Computed values

When Zr at the Rh(111)/TiN(111) coincidence interface with Ti-terminated TiN (most stable solute position, Γ = 1/1.00 atoms/nm², 16:13 interface supercell, twisted by 13.9°, TiN lattice strained -0.4% and -0.4%) is calculated with r²SCAN (remark: an idealized interface, with no sites tried inside the TiN), the shortest Zr-Rh distance from the solute is 2.69 Å, the Bader charge of the Zr solute is 1.71 e, the Hirshfeld magnetic moment of the Zr solute is 0.00 μB and the Voronoi volume of the Zr solute is 14.5 Å³.